Computed values

formula & system & theory & remark & work of cleaving inside the Ir, leaving its interfacial layer attached [J/m^2] \\
\hline
coherent interface of Ir(111) with Ru(0001) & heterointerface cell of 1:1 surface cells at 0°, Ru lattice strained to fit by 0.5% and 0.5% & PBEsol & not checked against measurements; an idealized interface & 5.09 \\
coincidence interface of Ir(111) with β-Si3N4(0001) & 25:3 surface unit cells, twist angle 30°, in-plane strain in Si$_3$N$_4$ of 3.2% and 3.2% & RPBE & not checked against measurements; an idealized interface & 3.49 \\